DFT results

MS-PBEl predicts that LiZnNO4 [I-4] (remark: doubtful) has a reciprocal of the direction-averaged inverse hole effective mass of 3.597 m_e. DFT-PBEsol gives BeZnS2 [Pmn21] (remark: doubtful) a reciprocal of the direction-averaged inverse hole effective mass of 0.712 m_e.